First-principles data

Calculations on the formation of RuH(OH)Cl2(CO)2 from RuCl2(CO)2 and H2O by gas-phase oxidative addition with ωB97M-V//ωB97X-D3(BJ) yield an Eckart κ(T) for the highest transition state at T = 100 °C of 1.8, an Eckart κ(T) for the highest transition state at T = 200 °C of 1.4, an Eckart κ(T) for the highest transition state at T = 300 °C of 1.3 and an Eckart κ(T) for the highest transition state at T = 400 °C of 1.2.